Calculations on Hf6InGaN [P3m1] with mBEEF yield a density of states within about 0.4 eV of the Fermi energy of 0.786 states/eV per atom.

With HSE06, we obtain for a neutral Zr vacancy (7-fold site) in Zr5Si4 [P63/mcm] (36-atom cell) a density of states within about 0.4 eV of the Fermi energy of 0.439 states/eV per atom.

Calculations on the neutral point defect Ge_Si (site 3 of 7) in Si7C3Ge4 [Cm] (periodic cell with 42 atoms) with r2SCAN+SOC yield a density of states within about 0.4 eV of the Fermi energy of 0.073 states/eV per atom.

Calculations on the Mo-Mn-Ni compound MoMnNi14 [P4/mmm] with r2SCAN yield a density of states within about 0.4 eV of the Fermi energy of 1.020 states/eV per atom, a spin polarisation in the vicinity of the Fermi level of -51.26 % and a largest local spin magnetic moment μ_spin of 3.772 μ_B.